1. amorphous HfO2 with 6.7×10¹⁴ F atoms/cm², reaction Hf(acac)3* + F* → Hf vacancy + HfF(acac)3(g) at a top Hf atom (originally bonded to 5 F and 1 O), 1.19 nm² surface cell: rev-vdW-DF2//r2SCAN+rVV10 (remark: not checked against measurements; a state may be metastable; crowded by its periodic images; one patch of a glass that a learned potential made; the surface is metastable, as it has a lower form) desorption energy of the etch product 3.67 eV